Calculated properties

crystal & symmetry & system & functional & remark & result \\
\hline
C7H3ClN2O2 & P-1, triclinic & under 6 GPa pressure & rVV10 & doubtful & hole mass (harmonic mean over directions) 3.251 m_e \\
S4SeTeZr3 & - & 2D sheet & DFT-LDA & - & hole mass (harmonic mean over directions) 0.208 m_e \\
Ba2O8Si3 & P21, monoclinic & ε_biax = +1.5% in the (001) plane, all other strains zero & r2SCAN+D3(BJ)-ATM & doubtful & hole mass (harmonic mean over directions) 5.481 m_e \\
H8N2S2Si4 & C2/c, monoclinic & -1% biaxial strain parallel to (100) & DFT-LDA & - & hole mass (harmonic mean over directions) 4.024 m_e \\
boron subarsenide (AsB6) & - & strained +0.75% in shear between [0001] and [11-20] & DFT-LDA & doubtful & hole mass (harmonic mean over directions) 0.781 m_e \\
BaGa4O7 & Pmn21 & +1% biaxial strain in the (001) plane & r2SCAN meta-GGA & - & hole mass (harmonic mean over directions) 1.572 m_e; energy relative to the unstrained cell 0.564 meV/atom; mean in-plane stress, positive in tension 0.887 GPa \\
half-Heusler TiNiGe & F-43m & +1.6% uniaxial strain along [111] & HLE16 & - & hole mass (harmonic mean over directions) 1.075 m_e \\
Al7P4Sb3 & R3m & - & TPSS & doubtful: the gap is so narrow that the bands may be inverted & hole mass (harmonic mean over directions) 0.305 m_e \\
ClLuSe & Pmmn, orthorhombic & - & DFT-LDA & doubtful & hole mass (harmonic mean over directions) 0.534 m_e \\
PbCd2STe2 & Imm2 & - & DFT (PBEsol) & - & hole mass (harmonic mean over directions) 0.687 m_e \\
GaAl4P4As & R3m & - & DFT-LDA & - & hole mass (harmonic mean over directions) 0.324 m_e \\
C14H16Cl2N2O6 & P-1, triclinic & under 4 GPa pressure & rVV10 & doubtful: the cell isn't fully relaxed & hole mass (harmonic mean over directions) 3.379 m_e \\
ordered Hg0.5Mg0.5S & R3m, rhombohedral & - & AM05 & - & hole mass (harmonic mean over directions) 0.298 m_e; shear modulus (Hill average) 16.62 GPa; Young's modulus (Hill average) 45.27 GPa; elastic constant C11 84.71 GPa; elastic constant C12 45.30 GPa \\
Ga2TeSe & P3m1 & - & vdW-DF & doubtful: the gap is so narrow that the bands may be inverted & hole mass (harmonic mean over directions) 0.174 m_e \\
HfO4Sn & P-4m2, tetragonal & under 9 GPa pressure & r2SCAN meta-GGA & - & hole mass (harmonic mean over directions) 1.541 m_e \\
PtGeS & Pca21 & - & HLE17 & - & hole mass (harmonic mean over directions) 0.404 m_e \\
C26H34N4 & P-1, triclinic & under 2 GPa pressure & SCC-DFTB+LJ (tight binding) & doubtful & hole mass (harmonic mean over directions) 4.261 m_e \\
F3H3Mo & R3m, rhombohedral & under 4 GPa pressure & r2SCAN+D3(BJ) & - & hole mass (harmonic mean over directions) 1.568 m_e \\
CsAgAu2Se2 & C2/m & +1.6% biaxial strain in the (001) plane & r2SCAN meta-GGA & - & hole mass (harmonic mean over directions) 0.502 m_e; energy relative to the unstrained cell 0.812 meV/atom; mean in-plane stress, positive in tension 0.249 GPa \\
CdHgMgS4Zn & Cm, monoclinic & - & BEEF-vdW & - & hole mass (harmonic mean over directions) 0.340 m_e \\
CN2Zn & P63/mmc, hexagonal & - & HSE06 hybrid DFT & doubtful & hole mass (harmonic mean over directions) 0.897 m_e \\
Hf2La2O5Se2 & I4/mmm, tetragonal & ε_biax = +1.5% in the (001) plane, all other strains zero & DFT (PBEsol) & - & hole mass (harmonic mean over directions) 0.558 m_e; mean in-plane stress, positive in tension 4.297 GPa \\
B4CCl6O & R3m, rhombohedral & - & r2SCAN meta-GGA & doubtful & hole mass (harmonic mean over directions) 4.412 m_e \\
BaSr2Mg3O6 & C2 & - & r2SCAN meta-GGA & - & hole mass (harmonic mean over directions) 2.898 m_e \\
CFI3 & Pnma, orthorhombic & under 4.5 GPa pressure & r2SCAN+rVV10 & - & hole mass (harmonic mean over directions) 0.779 m_e \\
YPO4 & P6222 & - & DFT (PBEsol) & doubtful & hole mass (harmonic mean over directions) 3.088 m_e \\
Ge2I6Sr & C2/m, monoclinic & -2% biaxial strain parallel to (001) & DFT-LDA & doubtful & hole mass (harmonic mean over directions) 0.793 m_e \\
CsNaGeF6 & P312 & - & r2SCAN meta-GGA & doubtful & hole mass (harmonic mean over directions) 3.697 m_e \\
Cu2HgS2SeSiTe & P1, triclinic & -4.5% biaxial strain parallel to (001) & optPBE-vdW & - & hole mass (harmonic mean over directions) 0.633 m_e \\
Nb3S10V & Pm, monoclinic & - & LAK & - & hole mass (harmonic mean over directions) 1.795 m_e \\
GeO4Zr & P4/nbm, tetragonal & +1% biaxial strain parallel to (001) & DFT (PBEsol) & doubtful & hole mass (harmonic mean over directions) 2.073 m_e \\
O4SnSr2 & P21/c, monoclinic & [010] axis strained uniaxially by -0.8% & optB88-vdW & doubtful & hole mass (harmonic mean over directions) 3.711 m_e \\